r2SCAN predicts that RbScO2 (P63/mmc) has a r.m.s. amplitude of thermal vibration of Rb along the c-axis at T = 298 K of 0.096 angstrom, a r.m.s. amplitude of thermal vibration of Rb transverse to the c-axis at T = 298 K of 0.086 angstrom, a r.m.s. amplitude of thermal vibration of Sc along the c-axis at T = 298 K of 0.071 angstrom, a r.m.s. amplitude of thermal vibration of Sc transverse to the c-axis at T = 298 K of 0.066 angstrom, a r.m.s. amplitude of thermal vibration of O along the c-axis at T = 298 K of 0.077 angstrom and a r.m.s. amplitude of thermal vibration of O transverse to the c-axis at T = 298 K of 0.075 angstrom.
r2SCAN predicts that hafnium titanate (HfTiO4) (P2/c, no. 13) has a vibrational Helmholtz energy A_vib at 50 K of 72 meV per atom, a vibrational Helmholtz energy A_vib at 100 K of 71 meV per atom, a vibrational Helmholtz energy A_vib at 200 K of 64 meV per atom, a vibrational Helmholtz energy A_vib at 298 K of 49 meV per atom, a vibrational Helmholtz energy A_vib at 600 K of -29 meV per atom and a vibrational Helmholtz energy A_vib at 1000 K of -188 meV per atom.
r2SCAN gives TiSnGeO6 (P-31c) a root-mean-square displacement of Ti along one axis at 0 K of 0.038 angstrom, a root-mean-square displacement of Sn along one axis at 0 K of 0.030 angstrom, a root-mean-square displacement of Ge along one axis at 0 K of 0.034 angstrom and a root-mean-square displacement of O along one axis at 0 K of 0.051 angstrom.
r²SCAN + spin-orbit coupling predicts that holes in Sr5Ge3 (I4/mcm) (remark: The undoped crystal's own electrons and holes change the coefficient by 10 μV/K or more up to 10²¹ per cm³ at 300 K, up to 10²¹ at 600 K and up to 10²¹ at 900 K, and the second set's often at heavier doping and lower temperature too. Those values, of which some even have their sign reversed, hang on the overlap, and on giving electrons and holes the same relaxation time. r2SCAN can close a real gap. HSE06 gives these bands no gap) has a S at carrier concentration 1e+18 cm⁻³ and T = 900 K of -10 uV/K, a S at carrier concentration 1e+19 cm⁻³ and T = 900 K of -9 uV/K, a S at carrier concentration 1e+20 cm⁻³ and T = 900 K of -6 uV/K and a S at carrier concentration 1e+21 cm⁻³ and T = 900 K of 14 uV/K.
r2SCAN predicts that silver(III) oxide (Ag2O3) (Fdd2, no. 43) has an average total dielectric constant (electronic + ionic) of 13.0, an average polar optical phonon (POP) energy of 62 meV and a mean phonon frequency of 42 meV.
r²SCAN+rVV10 gives Ga2GeTe (I-42d, no. 122) (600 K) a lattice thermal conductivity of 4.8 W/m-K, a κ_L (isotopically pure) of 4.9 W/m-K, a lattice thermal conductivity of a polycrystal with 100 nm grains of 3.0 W/m-K, a lattice contribution to the thermal diffusivity of 3.1 mm²/s, an isochoric volumetric heat capacity of 1.56 MJ/(m³ K) and an anharmonic phonon line width in % of frequency (heat-capacity-weighted average) of 2.2.
r²SCAN + spin-orbit coupling predicts that magnesium germanium phosphide (MgGeP2) (P-4m2, no. 115) (remark: The undoped crystal's own electrons and holes change the coefficient by 10 μV/K or more up to 10¹⁸ per cm³ at 600 K and up to 10¹⁹ at 900 K, and the second set's often at heavier doping and lower temperature too. Those values, of which some even have their sign reversed, hang on the gap, and on giving electrons and holes the same relaxation time. r2SCAN usually makes a gap too narrow. HSE06 gives these bands a gap of 1.01 eV) has an intrinsic a-axis thermopower at 300 K of -380 uV/K, an intrinsic a-axis thermopower at 600 K of -169 uV/K, an intrinsic a-axis thermopower at 900 K of -112 uV/K, an intrinsic Seebeck coefficient along the c axis at 300 K of -712 uV/K, an intrinsic Seebeck coefficient along the c axis at 600 K of -408 uV/K and an intrinsic Seebeck coefficient along the c axis at 900 K of -305 uV/K.
r²SCAN + spin-orbit coupling gives Nb3Sb2Te5 (I-43m, no. 217) (remark: The undoped crystal's own electrons and holes change the coefficient by 10 μV/K or more up to 10¹⁹ per cm³ at 900 K, and the second set's often at heavier doping and lower temperature too. Those values hang on the gap, and on giving electrons and holes the same relaxation time. r2SCAN usually makes a gap too narrow. HSE06 gives these bands a gap of 1.17 eV) an intrinsic S at T = 600 K (DOS scattering model) of -450 uV/K and an intrinsic S at T = 900 K (DOS scattering model) of -164 uV/K.
r2SCAN predicts that HgCd3Te4 (P-4m2, no. 115) has a (∂E_g/∂T)_V at 300 K of -0.08 meV/K, a zero-point vibrational correction to the bandgap without lattice expansion of -26 meV and a constant-volume vibrational band-gap renormalisation at 300 K of -41 meV.
r²SCAN + spin-orbit coupling gives mobile electrons in Sr2ZnPN (P21/m, no. 11) (remark: The undoped crystal's own electrons and holes change the coefficient by 10 μV/K or more up to 10¹⁸ per cm³ at 900 K, and the second set's often at heavier doping and lower temperature too. Those values hang on the gap, and on giving electrons and holes the same relaxation time. r2SCAN usually makes a gap too narrow. HSE06 gives these bands a gap of 1.69 eV) a S at carrier concentration 1e+18 cm⁻³ and T = 300 K of -595 uV/K, a S at carrier concentration 1e+19 cm⁻³ and T = 300 K of -397 uV/K, a S at carrier concentration 1e+20 cm⁻³ and T = 300 K of -206 uV/K and a S at carrier concentration 1e+21 cm⁻³ and T = 300 K of -55 uV/K.
r²SCAN + spin-orbit coupling predicts that mobile electrons in Ca2ZnN2 (I4/mmm, no. 139) (remark: The undoped crystal's own electrons and holes change the coefficient by 10 μV/K or more up to 10¹⁹ per cm³ at 900 K, and the second set's often at heavier doping and lower temperature too. Those values hang on the gap, and on giving electrons and holes the same relaxation time. r2SCAN usually makes a gap too narrow. HSE06 gives these bands a gap of 1.63 eV) has a S at carrier concentration 1e+18 cm⁻³ and T = 600 K of -723 uV/K, a S at carrier concentration 1e+19 cm⁻³ and T = 600 K of -526 uV/K, a S at carrier concentration 1e+20 cm⁻³ and T = 600 K of -328 uV/K and a S at carrier concentration 1e+21 cm⁻³ and T = 600 K of -133 uV/K.
Experimentally, CuGa2O4 (amorphous) has an optical gap of 3.59 eV (film, as-deposited by RF sputtering, not crystallized, Tauc plot). r2SCAN gives inverse spinel CuGa2O4 (Imma) a calculated electronic band gap of 1.18 eV.
r2SCAN predicts that Na2S4O6·2H2O (C2, no. 5) has a highest LO frequency of the IR-active modes of 3737 1/cm.
r²SCAN+U gives CoFeTa4O12 (Cmmm) an avg. on-site spring constant k of Co of 147 N/m, an avg. on-site spring constant k of Fe of 141 N/m, an avg. on-site spring constant k of Ta of 447 N/m and an avg. on-site spring constant k of O of 227 N/m.
r2SCAN predicts that skutterudite Sn3Ir2Se3 (R-3) (at 600 K) has a percentage ratio of third-order to harmonic forces under classical thermal sampling of 20, a 100 × τ_4ph⁻¹/τ_total⁻¹ for heat-carrying modes of 4 and a coherence contribution to lattice thermal conductivity in percent of 6.
r2SCAN predicts that YScSe3 (Pnma) (at 600 K) has a phonon frequency at 50% of cumulative κ_lat (grain size 100 nm) of 54 1/cm and a phonon frequency at 90% of cumulative κ_lat (grain size 100 nm) of 182 1/cm.